Computed values

| crystal | space group | case | theory | remark | result |
|---|---|---|---|---|---|
| c-boron phosphide | - | sodium interstitial defect (Na_i), charge +1, no free-carrier scattering, 1e20 defects/cm³ | PBEsol (partly with r²SCAN force constants) + T-matrix and Boltzmann transport | the same calculation in r2SCAN missed its lab check on dopants that give free carriers | mean phonon scattering rate at 1.5 THz due solely to defect-induced IFC changes 0.036 ns⁻¹; mean phonon scattering rate at 2 THz due solely to defect-induced IFC changes 0.11 ns⁻¹; mean phonon scattering rate at 3 THz due solely to defect-induced IFC changes 0.61 ns⁻¹; mean phonon scattering rate at 4 THz due solely to defect-induced IFC changes 2.1 ns⁻¹; mean phonon scattering rate at 6 THz due solely to defect-induced IFC changes 16 ns⁻¹; mean phonon scattering rate at 8 THz due solely to defect-induced IFC changes 73 ns⁻¹ |
| alpha-alumina | R-3c | hafnium-hydrogen pair (Hf_Al–H_i), charge -1, C1 but nearly C3 symmetry, local vibrational mode: the highest of 3, mainly a stretch of Hf-H | HSE06 at r²SCAN's lattice | - | wave number within the harmonic approximation 2357 cm⁻¹ |
| Ti-doped tetragonal HfO2 (P42/nmc) with 18.8% of the cation sites substituted | - | stress-free, one quasi-random Hf26Ti6O64 cell | HSE06 on r²SCAN+rVV10 geometries | not checked against measurements; the tetragonal cell is distorted, and is tetragonal only on average | calculated E_g (counting any defect levels) 4.72 eV |
| non-crystalline Si3N4 with 4.3 surface NH2 and 4.3 surface NH per square nanometer | - | reaction NH2* + FC6H4NH2 → C6H5FN* + NH3, 1.16 nm² cell | r²SCAN+rVV10 | this method missed its lab check on barriers; its edge-sharing tetrahedra may be unusually reactive; one patch of a glass that a learned potential made; the slab has a lower form | transition-state energy referenced to the reactants at infinite separation 0.93 eV |
| HfZrO4 | P21 | As on Zr's site, an ordered alloy, with the pure elements as reservoirs | r²SCAN with HSE06 band edges | not checked against measurements | defect formation energy at mid-gap 8.27 eV; defect charge state q (E_F at midgap) -1 e |
| amorphous HfO2 sandwiched between TiN(001) electrodes with 5.2 additional O atoms/nm² | - | Ti vacancy (in the electrode's outer plane; nearest its centre are Ti at 1.6 Å, O at 1.7 Å and N at 2.2 Å) in a stack | PBEsol on r²SCAN geometries | atoms' shifts narrowly missed their lab check; one small model of the interface; the stack has a lower, rebuilt form; atoms move off their sites | initial-state N 1s binding energy shift due to the defect, for a single atom 2.5 Å from the defect centre -0.27 eV; initial-state Ti 2p binding energy shift due to the defect, for a single atom 2.8 Å from the defect centre 0.10 eV; initial-state Ti 2p binding energy shift due to the defect, for a single atom 2.9 Å from the defect centre 0.11 eV; initial-state Ti 2p binding energy shift due to the defect, for a single atom 3.0 Å from the defect centre 0.12 eV; initial-state Ti 2p core-level shift (CLS) in binding energy due to the defect for a single atom at 3.1 Å from its centre (lower in value of 2 inequivalent sites there) -0.04 eV; defect-induced chemical shift of the titanium 2p binding energy (initial state, one atom, higher-valued of 2 environments at 3.1 Å from the defect centre) 0.07 eV |
| V_O near the a-HfO2/a-In3GaZn2O8 interface | - | 2.0 Å into the amorphous HfO2 from interface 1, at a site bonded to 2 Hf + 1 Zn | HSE06 | one site in one model | net spin polarization N↑ − N↓ in charge state 0 0.00 Bohr magnetons; shortest interatomic distance across the vacant site, Zn-Hf, for charge state q = 0 3.68 Å |
| the aqueous cleavage of the Si-Ge bond of Si(OH)3-GeH3 (a cluster model of SiGe) by F⁻ | - | 3 further explicit waters, etchant at 1 mol/L, associative path | ωB97M-V/SMD//B3LYP-D4 | this method missed its lab check; ωB97M-V's barriers for Ge and SiGe are far above those from measured etch rates | gas-phase electronic energy component of the Gibbs free energy of activation at 25 °C -127.5 kJ/mol; continuum solvation correction ΔΔG_solv to the free-energy barrier at 25 °C 83.0 kJ/mol; zero-point energy contribution to the Gibbs free energy of activation at 25 °C 16.5 kJ/mol; thermal enthalpy contribution to the Gibbs free energy of activation at 25 °C -5.0 kJ/mol; entropy term (-TΔS) of the free energy barrier at 25 °C 65.9 kJ/mol |
| Ge:ZrO2, tetragonal P42/nmc, 6.25% cation-site substitution, dopants ordered into adjacent cation planes in turn perpendicular to the polar-phase b axis | - | stress-free, Zr30Ge2O64 cell | GGA-PBEsol | the same calculation in r2SCAN+rVV10 missed its lab check | energy referenced to the polar Pca21 structure -39.7 meV per formula unit |
| gas-phase dissociative electron attachment e⁻ + SbH2(NMe2) → SbH2 + NMe2⁻ | - | - | r²SCAN-D4//ωB97X-D3(BJ) | not checked against measurements | minimum energy thermochemically required for the reaction at 0 K 1.39 eV |
| amorphous In-Ga-Zn oxide (In:Ga:Zn = 3:1:2) | - | In atom (bonded to 5 O at 2.06 to 2.19 Å), defect-free, quenched sample 1 | HSE06 on r²SCAN geometries | such values missed their lab check, which had only other elements; a learned potential made the glass | ¹¹⁵In C_Q 139 MHz |
| ZnInGaO4 (indium gallium zinc oxide) | R3m | yttrium at the indium position (Y_In), ordered model, neutral | r²SCAN | - | nearest-neighbor Y–O distance (3 O atoms) 2.26 Å; spring constant along the Y–O axis for each of the 3 nearest O atoms 4.5 eV/Å²; yttrium–oxygen separation for the 4th to 6th closest neighbouring oxygen atoms 2.29 Å; radial spring constant between yttrium and the 4th to 6th closest oxygen atoms 3.3 eV/Å² |
| Y-substituted Al0.75Sc0.25N in the layered hexagonal phase, kept flat, with Y at 16.7% cation-site occupancy | - | clamped to the wurtzite phase's (0001) plane at -3% biaxial strain, one quasi-random Al28Sc12Y8N48 cell | HSE06 on r²SCAN+rVV10 geometries | not checked against measurements | relative energy with respect to the wurtzite film 420.9 meV per formula unit |
| conversion of acac* and O* into CH3C(O)CHC(CH2)O* and OH* over Ru(10-11) | - | acac: acetylacetonate | r²SCAN+rVV10//rev-vdW-DF2 | the same calculation in rev-vdW-DF2 missed its lab check | activation barrier with respect to the separately adsorbed reactants 1.20 eV |
| rs-Al0.83Sc0.17N with 50 cation% Ga | - | stress-free, one quasi-random Ga24Al16Sc8N48 cell | GGA-PBEsol | the same calculation in r2SCAN+rVV10 missed its lab check | energy difference from the wurtzite phase, E − E_wurtzite 410.8 meV per formula unit |
| pseudomorphic Zn on Mo(110) | - | 2 monolayers | r²SCAN+rVV10 | - | electron work function 4.55 eV; shortest distance between the first layer and substrate Mo atoms 2.68 Å; average Bader charge of the first-layer atoms -0.08 e; abs(m_s) per atom in the topmost layer, Hirshfeld partitioning 0.00 Bohr magnetons |
| Al | Fm-3m | O-P pair (interstitial O and P on Al's site), 108-site supercell | RPBE on rescaled r²SCAN geometries | not checked against measurements; takes r2SCAN's k-mesh correction, which is too large for this functional; only an order of magnitude, with no vibrational entropy | log10 of the equilibrium association constant K = [XY]/([X][Y]) in dilute solution at 100 °C (pair and free-solute concentrations per host atom) 2.7; log10 of the equilibrium association constant K = [XY]/([X][Y]) in dilute solution at 400 °C (pair and free-solute concentrations per host atom) 2.1 |
| the reaction Ti(CH3CH(CH3)O)3(NH2)* → Ti(CH3CH(CH3)O)2(NH2)* + CH3CH(CH3)O* on N/Ti-terminated TiN(100) | - | - | optB88-vdW//rev-vdW-DF2 | this method puts whole depositions too far uphill | surface reaction energy ΔE, each adsorbate in its own cell 1.42 eV |
| C-doped SiGe (F-43m, 6.25% of Ge sites substituted, 1.5×10²¹ cm⁻³) | - | ordered alloy, periodic array of neutral dopants, at the undoped r2SCAN lattice, no spin-orbit coupling | LAK on r²SCAN geometries | not checked against measurements | number of itinerant carriers in the host bands per dopant 0.00 |
| gas-phase reaction Hf(NEt2)(OMe)3 → Hf(NEt2)(OMe)2 + OMe | - | - | a collision-limit estimate on ωB97M(2)//PBE0-D3(BJ) | not checked against measurements | upper bound on log10(k∞/s⁻¹) at 200 °C -34.9; upper bound on log10(k∞/s⁻¹) at 300 °C -25.4; upper bound on log10(k∞/s⁻¹) at 400 °C -18.7 |
| an O vacancy with added 2 F near the interface of amorphous SiO2 on amorphous InGaZnO4 (model 2) | - | 1.2 Å into the amorphous InGaZnO4 from interface 1 | HISS | one site in one model; not checked against measurements | total binding energy with respect to 2 isolated F atoms (positive = stable), with the charge state held at 0 9.79 eV; passivation energy gain relative to 2 free F atoms (positive = bound), for the Fermi level at E_C in a-InGaZnO4 9.79 eV |
| Si2N2O | Cmc21 | interstitial Ru, in the lowest form on its migration path | r²SCAN | a rival form or path lies close; the supercell may bias an open shell's anisotropy; not checked against measurements | lowest principal value of the defect elastic dipole, q = +1, Fermi energy at the valence-band maximum (expansion positive) -1.0 eV; middle eigenvalue of the elastic dipole tensor, charge state +1, E_F at the valence band maximum (positive for lattice expansion) -0.7 eV; highest principal component of the elastic dipole tensor, P_max (charge state +1, Fermi level at the valence band maximum, positive for expansion of the host) 1.1 eV |
| Si (silicon) | - | cerium at a substitutional site (Ce_Si) | r²SCAN | the spin is unsure | number of unpaired electrons per defect of charge +1 1; number of unpaired electrons per defect of charge 0 2; number of unpaired electrons per defect of charge -1 1; on-site magnetic moment of Ce in the +1 charge state, integrated over the PAW sphere 0.93 Bohr magnetons; on-site magnetic moment of Ce in the 0 charge state, integrated over the PAW sphere 1.03 Bohr magnetons; on-site magnetic moment of Ce in the -1 charge state, integrated over the PAW sphere 0.93 Bohr magnetons |
| α-quartz SiO2(0001) slab with a geminal hydroxyl coverage of 9.7 OH/nm² | - | ordered monolayer of the silanetriol C2H8O3Si (O-H* + R-Si(OH)3 → O-Si(OH)2R* + H2O, R = ethyl), 4.87 molecules per nm², 1 per cell | rev-vdW-DF2 | this kind of calculation missed its lab check; such changes were mostly too negative; the silanes aren't cross-linked | WF shift vs. uncoated substrate (flat-band vacuum-level step) -0.98 eV |